Simulation summary

When zirconium tungsten silicide (ZrW3Si8) (Amm2) (in the unit cell of ZrTi3Si8) is calculated with r2SCAN, the average nearest-neighbor distance ⟨d_NN⟩ is 2.515 angstrom and the mean W-site bond distance (CN = 10) is 2.691 angstrom. We ran LDA on Mo and found that its second-order elastic constant C44 is 106.3 GPa, its Voigt-Reuss-Hill Poisson ratio ν_VRH is 0.311, its longitudinal sound velocity v_l (polycrystalline) is 6.607 km s⁻¹, its transverse wave speed c_T in a polycrystalline solid is 3.462 km s⁻¹ and its Debye temperature Θ_D from the average sound velocity is 466.0 K. Measurements on it find a C44 of 110 GPa (bcc), a Poisson's ratio of 0.307, a longitudinal speed of sound of 6250 m/s (298 K), a transverse speed of sound of 3505 m/s (293 K) and a Debye temperature of 375 K (calorimetric, fit at T near theta/2). We ran PBE+U on vanadium mercury oxide (V4HgO10) (C2/m) and found that its atomic volume is 14.0 Å3/atom. When scandium aluminum nitride (ScAlN2) (P4/mmm) is calculated with PW91, the heat of formation is -1.43 eV per atom. When Cu6TeSe5 (P3m1) ((0001) in-plane biaxial strain of +2%, no out-of-plane cell relaxation) is calculated with PBE, the average nearest-neighbor distance ⟨d_NN⟩ is 2.443 angstrom, the shortest Cu–X distance (X in the first shell) is 2.384 angstrom and the first-shell Cu bond distance (max.) is 2.556 angstrom. We ran PET-OMAD-S (machine-learned potential) on TiHfS3Se (P3m1) (remark: doubtful: it includes the strain energy of another functional's geometry) and found that its heat of formation is -1.41 eV per atom. We ran GW (G₀W₀@PBEsol) on TiSi2GeO8 (P-1) and found that its calculated lowest direct bandgap is 3.936 eV. When Ga4SbAs3 (P-43m) (under uniaxial strain of +1.5% in the [110] direction) is calculated with PET-OMAD-S (machine-learned potential), the atomic volume is 24.3 Å3/atom. When cobalt iridium silicide (Co2IrSi6) (P-3m1) is calculated with PBE (remark: doubtful: it includes the strain energy of another functional's geometry), the heat of formation is -0.45 eV per atom. We ran PET-MAD-S 1.6 (machine-learned potential) on zirconium ruthenium boride (ZrRuB) (P-62m) and found that its atomic volume is 13.3 Å3/atom. When lanthanum yttrium scandium oxide (LaYSc2O6) (P-3m1) is calculated with r2SCAN, the atomic volume is 14.3 Å3/atom. We ran SevenNet-0 (machine-learned potential) on MgHg5S3Se3 (P3m1) and found that its softest optical mode frequency at q = 0 (negative if unstable) is 14.47 1/cm.